First-principles data

DFT-r2SCAN run on V6Fe7 in R-3m finished: shortest V–V distance = 2.23 Å, shortest Fe–Fe distance = 2.34 Å, first-neighbor distance r(V–Fe) = 2.61 Å
DFT-r2SCAN run on Ca2Mn2Si2C in C2/m finished: average Bader volume per Ca atom = 13.3 Å^3, average Bader volume per Mn atom = 14.0 Å^3, average Bader volume per Si atom = 24.5 Å^3, average Bader volume per C atom = 16.5 Å^3